First-principles data

We ran DFT (LDA) on a P-stacked bilayer of GaSe-type AlS on the sliding path AbbA/BccB → AbbA/CaaC (sites lettered from the bottom, anions in capitals) (remark: not checked against measurements) and found that its lattice constant (fixed at the monolayer value) is 3.513 Å, its Δ(V_vac,top − V_vac,bottom) is -17.9 mV, its 2D ferroelectric polarization (half the magnitude of the out-of-plane dipole change per area on switching) is 0.079 pC/m, its barrier height along the sliding path is 11.10 meV per unit cell, its barrier height per unit area along the sliding path is 1.038 meV/Å^2 and its maximum lateral force per unit area during interlayer sliding is 260 MPa.
We ran optB86b-vdW on a bilayer of H-MoSTe (S-Mo-Te from the bottom) sliding from AbA BcB to AbA CaC stacking (sites lettered from the bottom, anions in capitals) (remark: not checked against measurements) and found that its lattice constant (fixed at the monolayer value) is 3.339 Å.
When ZrSSe(S-Zr-Se)/SnS2 on sliding AbC AcB → AbC BaC, ZrSSe on top and its atoms listed from the bottom (sites lettered from the bottom, anions in capitals, strained to a common lattice) is calculated with optB86b-vdW (remark: not checked against measurements), the lattice parameter is 3.688 Å, the Δ(V_vac,top − V_vac,bottom) is -55.1 mV and the 2D ferroelectric polarization (half the magnitude of the out-of-plane dipole change per area on switching) is 0.244 pC/m.
When a bilayer of α-In2Se3-type In2S3 (fourfold side down) on α-In2Se3-type In2S3 (fourfold side up) sliding from AcBbA BcCaB to AcBbA CaAbC stacking (under a vertical pressure of 4 GPa, sites lettered from the bottom, anions in capitals) is calculated with optB86b-vdW (remark: not checked against measurements; a layer's own planes slip at some shifts, so it may keep its form only by symmetry), the lattice constant (fixed at the monolayer value) is 3.882 Å, the Δ(V_vac,top − V_vac,bottom) is -42.9 mV and the 2D ferroelectric polarization (half the magnitude of the out-of-plane dipole change per area on switching) is 0.190 pC/m.